Computed values

Crystal & Space group & Case & Theory & Calculated E$_g$ of the input bands [eV] \\
\hline
rhombohedral lithium metaantimonate (LiSbO$_3$) & R$\bar{3}$ & temperature: 300, carriers: electrons, doping: 19 & r2SCAN's bands with HSE06's correction to the gap (without spin-orbit coupling) & 5.00 \\